r2SCAN meta-GGA predicts that Cu-site Co at the symmetric tilt grain boundary with (101) boundary plane and [010] tilt axis in θ-CuAl2 (replacing Cu at the grain-boundary plane, solute density 1/0.92 nm⁻²) (remark: not checked against measurements; a lower structure of the clean boundary exists) has a segregation energy from a substitutional site in bulk CuAl2 (negative if bound) of -0.06 eV.